gaseous Al(NEt2)2⁻ (anion of: bis(diethylamido)aluminium) was studied in ωB97M-V//ωB97X-D3(BJ), where its lowest-energy spin multiplicity equals 1.
An O atom (bonded to 2 Si at 1.63 to 1.68 Å and 1 La at 2.80 Å; 1.4 Å into the amorphous SiO2 from the interface) in a stack of amorphous La2O3 film on amorphous SiO2 was studied in HSE06 ΔSCF (remark: atoms' shifts narrowly missed their lab check; one small model of the interface; includes this model's interface dipole), where its O 1s core-electron binding energy shift (ΔCEBE), with the a-La2O3 interior average set to zero equals 3.11 eV.
Within r2SCAN, TiAs2-type HfSb2 (r2SCAN structure, axes c < a < b) is found to have a v_F (Fermi-surface average) of 4.20 ×10⁵ m/s.
Within HSE06-D3(BJ)//r2SCAN+rVV10, the reaction HfCp2Cl2 → HfC10H10Cl* + Cl* (HfCp2Cl2 = dichlorobis(cyclopentadienyl)hafnium) on amorphous HfO2 with 6.7 OH/nm² (1.19 nm² cell) (remark: r2SCAN+rVV10 missed its lab check on barriers; one patch of a glass that a learned potential made; the saddle covers only part of the step) is found to have an activation barrier from the adsorbed state of 1.33 eV and a ΔE‡ relative to the separated reactants of -0.37 eV.
The reaction [C6H4N3]* + Hf(NMe2)4 → NMe2* + [C6H4N3]Hf(NMe2)3 (Hf(NMe2)4 = tetrakis(dimethylamido)hafnium) at a full inhibitor layer of benzotriazole (bound by benzotriazole + NH2* → C6H4N3* + NH3; 3.4 per nm²), less one molecule per cell, on amorphous Si3N4 with surface densities of 4.3 NH2 and 4.3 NH per nm² (1.16 nm² cell, gas at 10 Pa) was studied in transition-state theory on r2SCAN+rVV10 (remark: not checked against measurements; from a constrained structure, not a true saddle; its edge-sharing tetrahedra may be unusually reactive; one patch of a glass that a learned potential made; the slab has a lower form; the top may be a constrained point on the way into the layer; with estimated vibrations), where its log10 of the frequency factor for reaction of the adsorbed molecule in s⁻¹ at 250 °C equals 8.5 and its log10 of the first-order rate constant for reaction of the adsorbed species, in s⁻¹, at 250 °C equals -8.6.
N on O's site next to N on O's site in wurtzite ZnO in P63mc (charge -1, spin 1/2, about Cs symmetry, nucleus: O with 4 Zn at 1.97 to 2.00 Å, 3.25 Å from the atom with the most spin, mean of 2 alike) was studied in r2SCAN on HSE06 geometries (remark: in a test radical the isotropic part was over 25% off the all-electron value), where its isotropic hyperfine parameter a for ¹⁷O equals -4.28 MHz and its ¹⁷O anisotropic hfi parameter (A∥ − a)/2 equals -3.02 MHz.
A Cl atom (in ClMoO2; bonded to Mo; accepting an H bond from O) of the adsorbed product of the step O-H* + MoO2Cl2 → O-MoO2Cl* + HCl on hydroxylated monoclinic ZrO2(001), with 7.5 bridging OH per nm² (coverage 0.93 per nm²) was studied in PBEsol ΔSCF on r2SCAN+rVV10 geometries (remark: not checked against measurements; the product may have lower forms), where its Cl 2p3/2 binding energy minus that of Cl bonded to Mo in gaseous MoO2Cl2 equals -3.04 eV.
B-doped wurtzite Al0.67Sc0.33N with B on 16.7% of cation sites ((0001) film at -2% biaxial strain, one quasi-random Al24Sc16B8N48 cell, uniform polarization reversal through the layered hexagonal structure) was studied in r2SCAN+rVV10 (remark: not checked against measurements), where its energy barrier to polarisation reversal, ΔE_b equals 291.6 meV per formula unit and its ΔE(reversed − initial), same dopant site occupancy equals 24.5 meV per formula unit.
Within HSE06 on r2SCAN+rVV10 geometries, zinc blende GaN (stress-free) (remark: this method missed its lab check) is found to have a computed band gap E_g of 3.1 eV.
Within rev-vdW-DF2, Pt(111) with one Pt atom 4.6 Å below the surface replaced by Cu (remark: this method missed its lab check on pure metals) is found to have an energy to replace one platinum atom with copper using the elemental solids as reservoirs of -0.48 eV.
C at the As position (CAs) in cubic InAs in F-43m, No. 216 (in the growth that favours it most, with chemical potentials relative to the elements of 0 eV for C and -0.72 eV for As) was studied in r2SCAN+rVV10 with HSE06 band edges (remark: not checked against measurements), where its defect formation energy ΔH_D,q (q = -1, E_F = E_V) equals 2.93 eV and its E_form (E_F at midgap) equals 2.71 eV.
B at the Ti position (BTi) in rutile (TiO2) was studied in r2SCAN, where its net atomic charge of B from Bader analysis, defect charge state +3 equals 2.43 e and its net atomic charge of B from Bader analysis, defect charge state -1 equals 2.43 e.